formula  space group  system  functional  remark  result
wet-etch step in which HF in water breaks the Ga-P bond of the GaP cluster model GaCl₂(H₂O)-PH₂  -  +3 explicit H₂O, c(etchant) = 1 mol/L, metal first coordinates the entering group, alternative to the most favorable path found  ωB97M-V/SMD//B3LYP-D4  this method missed its lab check; the metal has fewer neighbors than in many solids, so may react far more easily than its film; the metal may hold too few waters; ωB97M-V's barriers on metals are below measured ones  ΔG‡ at 25 °C (maximum rise in G from the reactants or any prior minimum) 52.0 kJ/mol
bare Mo(110)  -  reaction AlMe2(OiPr) → AlMe(OiPr)* + Me* (AlMe2(OiPr) = isopropoxodimethylaluminium), 1.12 nm² cell  r²SCAN+rVV10  -  QTAIM charge of the reacting Al atom at the transition state 1.60 e; QTAIM charge of the reacting C atom at the transition state -0.49 e
2×1 reconstruction of Si(100) with one H at each end of every dimer  -  ordered monolayer of the alkyne C12H5F17 (Si-H* + R-C≡CH → Si-CH=CHR*, R = 1H,1H,2H,2H-perfluorodecyl), molecules packed at 3.38 per nm², 2 to a cell  rev-vdW-DF2  this kind of calculation missed its lab check; such changes were mostly too negative  work function shift ΔΦ on coating (vacuum-level step, excluding band bending) 0.81 eV
*PH₂ → *PH + *H on the Ni/Si-terminated NiSi(111) facet  -  -  harmonic transition-state theory on rev-vdW-DF2  this method missed its lab check on barriers; the surface itself rearranges  decadic logarithm of the forward rate coefficient in s⁻¹ at 200 °C 10.4; decadic logarithm of the forward rate coefficient in s⁻¹ at 300 °C 10.8; decadic logarithm of the forward rate coefficient in s⁻¹ at 400 °C 11.0; log10 of the site-normalized backward rate constant in s⁻¹ at unit coverages, 300 °C 6.1
low-density non-crystalline InGaZnO₄ (mass density 5.24 g/cm³)  -  O atom (bonded to 1 In and 2 Zn; to 1 In, 2 Ga and 1 Zn without the defect; 2.81 Å from the defect) at an O vacancy (charge 0; the missing O was bonded to 2 In and 2 Zn; nearest metals In at 2.1 Å, In at 2.1 Å, Zn at 2.5 Å, Zn at 2.6 Å and Ga at 3.7 Å)  HSE06 on r²SCAN geometries  such values missed their lab check; a learned potential made the glass; includes a lasting rearrangement of the glass  ¹⁷O QCC (C_Q) 4.45 MHz
copper interstitial in hydrogenated silicon nitride glass (SiN:H), 20 at.% hydrogen  -  averaged over the lowest-energy site in each cell  r²SCAN+rVV10 on r²SCAN geometries  not checked against measurements; the glass is a bond-switching model; the guest binds to a flaw of the glass in some cells  trap level E_t − E_v (+/−) 2.19 eV
polar orthorhombic ZrO₂ (space group 29) with cation-site Er at 6.25% and compensating O vacancies on 1.56% of the O sublattice  -  zero stress, single Zr₃₀Er₂O₆₃ SQS, homogeneous polarization switching via the tetragonal phase  r²SCAN+rVV10  this method missed its lab check; real films switch at far lower fields  intrinsic switching field from the maximum slope of the energy path, forward 7.7 MV/cm; intrinsic E_c from the steepest slope of the path (backward) 6.0 MV/cm
CF₂ adsorbed on a bare In₀.₅Ga₀.₅As(110) slab  -  adsorbed without dissociation, 0.69/nm²  HSE06-D3//r²SCAN+rVV10  the same calculation in r2SCAN+rVV10 missed its lab check; the alloy is an ordered stand-in; a bond of the surface opens  E_ads (negative for stable adsorption) -1.39 eV
carbon-doped oxide (SiCOH) with one CH3 for every three Si (amorphous Si₃₀C₁₀O₅₅H₃₀ model)  -  reaction Si-CH3 + H2O → Si-OH + CH4 of one molecule with one Si-CH3 bond, scissile bond of 1.83 Å chosen to give a low-energy transition structure, attacked Si center bearing 3 O and 1 C, departing C bearing 3 H and 1 Si, angled 110°, 111° and 112° from that bond  r²SCAN+rVV10  the glass is a bond-switching model  ZPE correction to the energy of the reactant complex (relative to the isolated molecule and pristine glass) 0.12 eV; zero-point energy correction to the transition-state energy relative to the free gas and the empty glass -0.03 eV; ΔE_ZPE for the reaction of the free gas with the empty glass, with the by-product removed to the gas phase 0.01 eV
*CHCHC → *CCHC + *H on Al₃Ta(110) (Al-terminated)  -  -  optB88-vdW//rev-vdW-DF2  not checked against measurements  reaction energy at infinite separation of the adsorbed species 0.67 eV
amorphous oxide with a metal composition of In:Ga:Zn = 5:1:3  -  O atom (bonded to 4 In at 2.11 to 2.32 Å), defect-free, melt-quenched sample 4  DFT-r2SCAN  such values missed their lab check; a learned potential made the glass  ¹⁷O QCC (C_Q) 3.18 MHz; EFG asymmetry parameter η 0.58
AsH₃(ads) on Si₀.₅Ge₀.₅(100)-(2×1)-H, with two H per dimer, one on each atom  -  adsorbed without dissociation, 0.82/nm²  HSE06-D3//r²SCAN+rVV10  not checked against measurements; one random arrangement of the alloy  E_ads (negative for stable adsorption) -0.33 eV
HfO₂, tetragonal, S.G. P42/nmc  -  -1% biaxial strain relative to the polar phase's (101) plane, lowest-energy orientation for this phase  r²SCAN+rVV10  this method missed its lab check; functionals disagree widely  tr(ε^S)/3 (static, relative) 59.3; static relative permittivity perpendicular to the film plane, strain held fixed, 4-fold axis inclined about 45° to the normal 55.6; lowest principal static dielectric constant at constant strain 16.6; intermediate principal clamped static permittivity ε^S 73.1; largest principal static relative permittivity ε^S 88.1
complex of an O vacancy with extra H and F near the SiO₂/InGaZnO₄ interface (both amorphous, model 2)  -  at a depth of 5.7 Å in amorphous SiO₂ from interface 1  HISS  one site in one model; not checked against measurements  binding energy (positive if bound) relative to a free H atom and a free F atom (charge 0 before and after) 8.12 eV; binding energy (positive if bound) relative to a free H atom and a free F atom (Fermi level at the VBM of amorphous InGaZnO4) 3.91 eV; binding energy (positive if bound) relative to a free H atom and a free F atom (Fermi level at mid-gap of amorphous InGaZnO4) 7.47 eV; binding energy (positive if bound) relative to a free H atom and a free F atom (Fermi level at the CBM of amorphous InGaZnO4) 8.12 eV
H-occupied O vacancy in amorphous In-Ga oxide with In:Ga = 3:1  -  mean value over the sites  HISS  a learned potential made the glass; not checked against measurements; leaves out sites that trap nothing, so probably too deep for the whole film; some of its traps are shallow in r2SCAN, and may ionise in a larger cell  trap depth E_c − E_t (+/−) -0.65 eV; (+1/-1) charge transition level below the conduction band minimum, after any downhill hop in each charge state -0.84 eV
Nb  Im-3m  substrate-free layer, 1.88 nm thick, parallel to the (110) plane, [001] transport, 8 ML slab, 300 K  PBEsol on rescaled r²SCAN geometries  not checked against measurements  width-normalised ballistic conductance for a chemical potential shift of -0.2 eV 46.0 G₀/nm; width-normalised ballistic conductance for a chemical potential shift of -0.1 eV 42.5 G₀/nm; width-normalised ballistic conductance for a chemical potential shift of +0.1 eV 39.1 G₀/nm; width-normalised ballistic conductance for a chemical potential shift of +0.2 eV 36.6 G₀/nm
interstitial O in amorphous In-Ga-Zn oxide (In:Ga:Zn = 3:2:1)  -  charge 0, as a peroxide ion, with O bonded to Ga at 1.97 Å, Ga at 2.02 Å, Zn at 2.15 Å, and O bonded to In at 2.18 Å, Zn at 2.24 Å  DFT-r2SCAN  a learned potential made the glass  distance between the two bonded oxygen atoms 1.495 Å; highest harmonic frequency from a partial Hessian of the defect atoms only 861 cm⁻¹; average partial charge of that oxygen from Bader analysis -0.72 e
transition state for the gas-phase ligand-exchange reaction MoO₂F₂ + Zn(C₂H₅)₂ → MoO₂(C₂H₅)F + Zn(C₂H₅)F  -  singlet PES  ωB97X-D3(BJ)  -  length of the forming Zn–F bond 4.06 Å; Mayer bond order of the forming Zn-F bond 0.00
aqueous cleavage of the Si-O bond of Si(OH)-O at a corner of the cube Si8O12, whose other corners bear H (a cluster model of SiO2) by HF with H3O⁺  -  associative mechanism, 3 additional explicit waters, preformed etchant complex at 1 mol/L  PBE0-D3(BJ)/SMD//B3LYP-D4  this method missed its lab check  ΔG‡ at 25 °C (maximum rise in G from the reactants or any prior minimum) 90.4 kJ/mol; log10 of the reaction rate per bond in 1/s from the Eyring equation at 25 °C with the preassociated etchant complex at 1 M -3.0
Ca/Si co-substituted wurtzite GaN with cation-site fractions of 16.7% Ca and 16.7% Si  -  single-domain, fully relaxed Ga₃₂Ca₈Si₈N₄₈ supercell, one special quasi-random structure  DFT (LDA)  not checked against measurements  elastic stiffness coefficient c11 (Voigt notation) 285 GPa; elastic stiffness coefficient c12 (Voigt notation) 128 GPa; elastic stiffness coefficient c13 (Voigt notation) 105 GPa; elastic stiffness coefficient c33 (Voigt notation) 293 GPa; elastic stiffness coefficient c44 (Voigt notation) 76 GPa
CCHCHC adsorbed on Ir(211) precovered with 5.5 O per nm²  -  1.09 nm² cell  rev-vdW-DF2  this method missed its lab check on clean surfaces  formation energy relative to CH₄(g) and H₂(g) 4.36 eV; change in adsorption energy relative to the clean surface (positive = weaker binding) 0.64 eV
Langmuir–Hinshelwood step cyclo[C(CHCH)CHCHCHCH](a) + O(a) → cyclo[C(CHC)CHCHCHCH](a) + OH(a) over Ni(111)  -  -  rev-vdW-DF2  not checked against measurements  reaction energy at infinite separation of the adsorbed species 0.19 eV
appearance of La⁺ from gas-phase LaO under electron impact (co-products: O + 2 e⁻)  -  -  B2GP-PLYP-D3(BJ)//ωB97X-D3(BJ)  not checked against measurements; an atom's spin-orbit lowering may be too small  thermodynamic threshold (T = 0 K) 13.44 eV
initially bare α-Al2O3(0001), after adsorbing 0.7 HCl per nm²  -  1.37 nm² cell  RPBE//r²SCAN+rVV10  -  change in the vacuum level from the unmodified surface, with potentials aligned deep in the slab 0.66 eV